DFT results

Within ωB97M-V/SMD//B3LYP-D4, the second intermediate in the aqueous cleavage of the Si-O bond of Si(CH3)(OH)2-OH (a cluster model of a low-k organosilicate) by HF with H3O⁺ (3 further explicit waters, etchant at 1 mol/L, its parts already together, associative path; at this point: adduct) is found to have a Si-O Wiberg bond order (bond to the leaving group) of 0.34, an intrinsic atomic orbital charge on the central Si of 1.84 e, an intrinsic atomic orbital charge on the leaving O of -0.71 e and a Si-F Wiberg bond order (new bond) of 0.51. An inhibitor layer of 1-octanethiol (bound by OctSH + OH* → C8H17S* + H2O) on non-crystalline Al₂O₃ with 7.2 surface OH groups per square nanometer (supercell area of 1.11 nm²) was studied in r²SCAN+rVV10 (remark: this method missed its lab check on layers' densities and losses; one patch of a glass that a learned potential made; the slab has a lower form), where its reaction energy per added molecule (from 0 to 0.9 per nm²) equals -0.32 eV, its reaction energy per added molecule (from 0.9 to 1.8 per nm²) equals -0.13 eV, its reaction energy per added molecule (from 1.8 to 2.7 per nm²) equals -0.13 eV and its reaction energy per added molecule (from 2.7 to 3.6 per nm²) equals 0.03 eV. A Zn atom (bonded to 4 O; 3.51 Å from the defect) at interstitial H (charge -1; as H on metal; nearest metals Zn at 1.6 Å, Zn at 1.8 Å, In at 2.9 Å, Zn at 3.0 Å and In at 3.3 Å) in In-Ga-Zn oxide (amorphous, 1:1:4 metal atomic ratio) was studied in LAK on r²SCAN geometries (remark: such values missed their lab check; a learned potential made the glass; usually not the lowest form at this charge), where its quadrupole coupling C_Q of ⁶⁷Zn equals 20.2 MHz. Within PBEsol ΔSCF on r²SCAN+rVV10 geometries, a surface Hf atom (bonded to 6 O, and to O of the adsorbate; 2.0 Å below the adsorbate-free surface's top heavy atom) beside intact adsorbed hexafluoroacetylacetone (enol) on hydroxylated monoclinic HfO₂(1̄11) surface (2.3 terminal OH/nm², 2.3 bridging OH/nm²) (surface coverage 0.76 nm⁻²) (remark: its lab check passed, but had no case like this; its calibration, in a metal, may not carry over; at best metastable, as a reacted form is lower; a bond of the surface opens; less sure for a transition metal in a compound) is found to have a core-level Hf 4f7/2 binding energy (from the vacuum level of the adsorbate-free surface, calibrated to one measured line) of 21.01 eV. InP [F4̄3m] (under uniaxial compression along [111], all other stress components relaxed) was studied in r2SCAN, where its true compressive stress (at 23.1% compressive strain) equals 18.9 GPa, its true compressive stress (at 24% compressive strain) equals 18.8 GPa and its true compressive stress (at 26% compressive strain) equals 18.3 GPa. Within RPBE//rev-vdW-DF2, the transfer of one hydrogen atom from adsorbed CH₄ to the Mo/N-terminated β-Mo₂N(001) surface to leave adsorbed CH₃ (remark: not checked against measurements) is found to have a reaction energy (each species adsorbed separately) of 0.25 eV. Within ωB97M-V/SMD//B3LYP-D4 with 12 explicit outer waters, [CrCl₄(H₂O)₂]⁻ dissolved in water (S = 3/2 state in an octahedral environment) is found to have a total intrinsic atomic orbital charge on the outer waters of 0.04 e. Within ωB97M-V//ωB97X-D3(BJ), gaseous Al(allyl)2 (name: bis(allyl)aluminium) is found to have a Al 3p share of the orbital emptied by vertical ionization of 32 %, a C 2p share of the orbital emptied by vertical ionization of 32 %, a Al 3s share of the orbital emptied by vertical ionization of 26 %, a share of the orbital emptied by vertical ionization that lies outside the free atoms' occupied shells of 5 % and a root-mean-square radius of the orbital emptied by vertical ionization of 2.2 Å. the elementary step MoO₂Cl₂* + * → MoO₂Cl* + Cl* on Mo(321) was studied in harmonic transition-state theory on optB88-vdW//rev-vdW-DF2 (remark: the same calculation in rev-vdW-DF2 missed its lab check on barriers; it probably has a faster way to split; no saddle, as the path falls straight to the products), where its log10 of the forward rate constant in s⁻¹ (200 °C) equals 10.9, its log10 of the forward rate constant in s⁻¹ (300 °C) equals 11.3, its log10 of the forward rate constant in s⁻¹ (400 °C) equals 11.5, its log10 of the backward rate constant in s⁻¹ (300 °C, per site at unit coverages) equals 5.0 and its log10 of the reaction probability per collision from the gas (300 °C) equals 0.0. Within r2SCAN, a Zn atom (bonded to 5 O; 2.64 Å from the defect) at interstitial H (charge +1; as a hydroxyl; nearest metals Ga at 2.4 Å, Zn at 2.5 Å, Zn at 2.6 Å, Ga at 2.8 Å and Zn at 3.1 Å) in non-crystalline Ga-Zn oxide of metal composition Ga:Zn = 1:2 (remark: such values missed their lab check; a learned potential made the glass) is found to have a quadrupole coupling C_Q of ⁶⁷Zn of 34.9 MHz and a field-gradient asymmetry η of 0.38. Within r²SCAN+rVV10, SiH3(NMe2) adsorbed on bare TiN(111), ending in Ti (not dissociated, surface concentration 1.08E14 cm-2) (remark: this method missed its lab check; the slab's magnetism is unchecked; the slab's magnetism is probably much exaggerated; at best metastable, as a reacted form is lower in r2SCAN+rVV10) is found to have an adsorption energy (negative if bound) of -3.44 eV. Al on Si's site in Si2N2O [Cmc21] (charge +1, spin 1, about C1 symmetry, nucleus: O with 2 Si at 1.61 to 1.64 Å, 2.71 Å from the atom with the most spin) was studied in HSE06, where its net p spin on the atom (in its PAW sphere) equals 0.028 electrons. gaseous Si(vinyl)⁻ (anion of: vinylsilicon) was studied in ωB97M-V//ωB97X-D3(BJ), where its ground-state spin multiplicity equals 3. Boron in an interstitial position (Bᵢ) in zinc-blende SiGe [F4̄3m] (ordered-alloy cell, spin magnetization 0 μB with defect charge +1 and 1 μB with defect charge 0, defect charge 0 taken in a metastable atomic arrangement) was studied in HISS (remark: one charge is never the lowest (negative U); from an extrapolated curve; such values missed their lab check), where its relaxation energy (charge 0, from the geometry of charge +1) equals 0.80 eV. The band of the rock of NH2 bonded to two Si (one mode per cell) at the reacting site after the step N-H* + MoF6 → N-MoF5* + HF on β-Si₃N₄(0001) functionalized with NH₂ at 6.0/nm² and NH at 6.0/nm² (simulation cell of 1.5 nm²) was studied in rev-vdW-DF2 (remark: not checked against measurements; the product may have lower forms; less sure, as it couples to atoms that were held), where its infrared intensity (per cell, field normal to the surface) equals 1.4 km/mol. gaseous [(LiH)2]⁻ (doublet, rearranged, anion of: lithium hydride dimer) was studied in ωB97X-D3(BJ) (remark: the ion is at best metastable), where its Li-Li distance equals 3.378 Å and its shortest Li-H distance equals 1.673 Å.